Calculated properties

| formula | symmetry | system | functional | electron affinity [eV] |
|---|---|---|---|---|
| CdZn4SeTe4 | Imm2 | (100) surface, 8.6 Å film | r2SCAN+D3(BJ) | 3.36 |